Calculated properties

| compound | symmetry | case | theory | remark | E_surf [J/m^2] |
|---|---|---|---|---|---|
| CsAlSe2 (001) | C2/c | 11.1 Å thick | WC | doubtful: it includes the strain energy of another functional's geometry | 0.44 |
| zinc molybdenum oxide (001) | P2/c | 9.7 Å thick | MACE-MPA-0 (machine-learned potential) | - | 0.54 |